DFT results

La4O4SeS2 (Amm2) by DFT-r2SCAN (remark: signs depend on the cell's orientation) => d15 52.5 pC/N, d24 -1.3 pC/N, d31 0.9 pC/N, d32 -0.3 pC/N, d33 -0.3 pC/N